DFT results

At the r2SCAN+rVV10//rev-vdW-DF2 level, the reaction Al(CH3)2Cl2* → Al(CH3)Cl2* + CH3* on Al-terminated D023-ZrAl3(110) (remark: this method puts whole depositions too far uphill) shows a reaction energy at infinite separation of the adsorbed species of -0.46 eV.
At the r2SCAN+rVV10//rev-vdW-DF2 level, the surface reaction CH3CH2CH2CH2_ads → CH3CH2CHCH2_ads + H_ads on single-crystal Rh(100) (remark: not checked against measurements) shows a reaction energy at infinite separation of the adsorbed species of -0.55 eV.